| Compound | Case | Method | Remark | Mean harmonic wavenumber weighted by IR intensity [cm⁻¹] |
|---|---|---|---|---|
| bare Si(001)-2×1 | band of the rock of GeH3 bonded to Ge (2 modes per cell) at the reacting site after the step GeH4(g) → GeH3* + H* (at neighbouring atoms of two dimers in one row (bare Ge and bare Ge)), 2.4 nm² cell | rev-vdW-DF2 | the product may have lower forms | 441 |